r2SCAN (on a learned potential's structures, which DFT didn't relax again where its forces were small, with any size correction from that potential's own relaxations) gives ZnAl2O4 spinel (ion: O, by: vacancy, directions: 1) an O migration energy Em (vacancy mechanism) of 1.44 eV.
r2SCAN (on a learned potential's structures, which DFT didn't relax again where its forces were small, with any size correction from that potential's own relaxations) predicts that spinel CdGa2O4 (ion: O, by: vacancy, directions: 1) has an O migration energy Em (vacancy mechanism) of 0.39 eV.